amorphous InGaZnO4, Zn atom (bonded to 4 O; 2.63 Å from the defect) at interstitial H (charge -1; as a hydroxyl; nearest metals In at 2.6 Å, Zn at 2.6 Å, Ga at 2.7 Å, In at 2.7 Å and In at 2.7 Å)
functional: DFT (r2SCAN)
remark: such values missed their lab check; a learned potential made the glass; metals trap two of the electrons, and in HSE06 such forms are almost never as stable as charge +1
quadrupole coupling C_Q of ⁶⁷Zn: -10.4 MHz
field-gradient asymmetry η: 0.40